Computed values

rev-vdW-DF2 predicts that MoNb2CN2 [P-6m2] has an electronic DOS in a window of about ±0.2 eV centered on the Fermi energy of 0.314 states/eV per atom.

r2SCAN meta-GGA gives a freestanding sheet of HfSeTe [P3m1] (3 layers thick) an electronic DOS in a window of about ±0.2 eV centered on the Fermi energy of 0.138 states/eV per atom.

GGA-PBE gives a (0 1 0)-oriented surface of NbTiO4 [Pnc2] (film thickness 7.0 Å) an electronic DOS in a window of about ±0.2 eV centered on the Fermi energy of 0.420 states/eV per atom, a spin polarization around the Fermi energy of -8.68 % and a maximum local spin moment of 0.122 μB.

GGA-PBE gives a (1 0 0)-oriented surface of Ni2PI [Pmn21] (film thickness 7.0 Å) an electronic DOS in a window of about ±0.2 eV centered on the Fermi energy of 0.709 states/eV per atom.

optB88-vdW predicts that FePt2Ni [Pmmm] has an electronic DOS in a window of about ±0.2 eV centered on the Fermi energy of 1.052 states/eV per atom, a mean Fermi velocity ⟨vF⟩ of 3.167 10⁵ m/s, a spin polarization around the Fermi energy of -31.66 % and a maximum local spin moment of 2.978 μB.

GGA-PBEsol gives a (001) film of CoAl5 (about 13 Å thick ({111} on the underlying cubic axes), with Ga for the outermost Al) an electronic DOS in a window of about ±0.2 eV centered on the Fermi energy of 0.473 states/eV per atom.

GGA-PBEsol predicts that ordered Si0.5Sn0.5 [Cm] (remark: doubtful) has an electronic DOS in a window of about ±0.2 eV centered on the Fermi energy of 0.073 states/eV per atom.

GGA-PBEsol gives a (1 1 0)-oriented surface of NiPtFeMn [P4mm] (film thickness 9.5 Å) an electronic DOS in a window of about ±0.2 eV centered on the Fermi energy of 0.837 states/eV per atom, a spin polarization around the Fermi energy of -40.37 % and a maximum local spin moment of 3.897 μB.

GGA-PBE predicts that a (1 0 1)-oriented surface of L10 AgAu [P4/mmm] (film thickness 7.2 Å) has an electronic DOS in a window of about ±0.2 eV centered on the Fermi energy of 0.333 states/eV per atom.

GGA-PBEsol predicts that the (010) surface of Ni2GeSi [Pmn21] (10.5 Å film) has an electronic DOS in a window of about ±0.2 eV centered on the Fermi energy of 0.429 states/eV per atom.

GGA-PBE gives a (0 0 1)-oriented surface of Ti3CN2 [Immm] (film thickness 13.5 Å) an electronic DOS in a window of about ±0.2 eV centered on the Fermi energy of 0.382 states/eV per atom.

GGA-PBE predicts that a (11-20)-oriented surface of In3TeSeS [P3m1] (film thickness 4.1 Å) has an electronic DOS in a window of about ±0.2 eV centered on the Fermi energy of 0.270 states/eV per atom.

GGA-PBEsol predicts that the (101) surface of YTi2S4I [P4/mmm] (8.3 Å film) has an electronic DOS in a window of about ±0.2 eV centered on the Fermi energy of 0.577 states/eV per atom.

r2SCAN meta-GGA gives a (1 0 0)-oriented surface of PtHfGe2 [Pmn21] (film thickness 3.9 Å) (remark: doubtful) an electronic DOS in a window of about ±0.2 eV centered on the Fermi energy of 0.313 states/eV per atom.

GGA-PBEsol gives the (001) surface of rock-salt TiN [Fm-3m] (14.9 Å film) an electronic DOS in a window of about ±0.2 eV centered on the Fermi energy of 0.465 states/eV per atom.

DFT-LDA gives a (010) film of PdSn (about 8 Å thick) an electronic DOS in a window of about ±0.2 eV centered on the Fermi energy of 0.452 states/eV per atom.

GGA-PBE gives a (0001)-oriented surface of CuAl2 [P-3m1] (film thickness 12.4 Å) an electronic DOS in a window of about ±0.2 eV centered on the Fermi energy of 0.422 states/eV per atom.

r2SCAN meta-GGA predicts that a (1 1 0)-oriented surface of TiHf2C3 [I4/mmm] (film thickness 9.0 Å) has an electronic DOS in a window of about ±0.2 eV centered on the Fermi energy of 0.141 states/eV per atom.

vdW-DF predicts that a (0 0 1)-oriented surface of CuCoTe4 [P21/c] (film thickness 9.5 Å) has an electronic DOS in a window of about ±0.2 eV centered on the Fermi energy of 0.659 states/eV per atom.

DFT-LDA gives the (001) surface of ZrGaH3 [Cmcm] (5.5 Å film) an electronic DOS in a window of about ±0.2 eV centered on the Fermi energy of 0.268 states/eV per atom.

r2SCAN meta-GGA gives a (1 1 0)-oriented surface of CeS [Fm-3m] (film thickness 16.1 Å) (remark: doubtful) an electronic DOS in a window of about ±0.2 eV centered on the Fermi energy of 2.359 states/eV per atom.

GGA-PBEsol predicts that the (001) surface of CrB [Cmcm] (21.7 Å film) has an electronic DOS in a window of about ±0.2 eV centered on the Fermi energy of 0.700 states/eV per atom and a spin polarization around the Fermi energy of 4.41 %.

AM05 gives CuNiSb2 [P-3m1] an electronic DOS in a window of about ±0.2 eV centered on the Fermi energy of 0.385 states/eV per atom and a mean Fermi velocity ⟨vF⟩ of 7.252 10⁵ m/s.

GGA-PBEsol gives the (010) surface of Nb2AsP [Imm2] (6.8 Å film) an electronic DOS in a window of about ±0.2 eV centered on the Fermi energy of 0.640 states/eV per atom.